[LAK on r²SCAN geometries] non-crystalline InGaZnO4 formed by cooling at 3 kelvin per picosecond, O atom (neighbours Ga at 1.80 Å (which has 3 O), Ga at 1.83 Å (4 O), Zn at 2.01 Å (4 O); 2.52 Å from the defect) at an O vacancy (charge +1; the missing O was bonded to 3 Ga; nearest metals Ga at 1.9 Å, Ga at 1.9 Å, Ga at 2.2 Å, Ga at 2.9 Å and Zn at 3.4 Å) (remark: a learned potential made the glass; this form is never the stable one in HSE06): net s spin on the atom (in its PAW sphere) = 0.005 electrons, net p spin on the atom (in its PAW sphere) = 0.067 electrons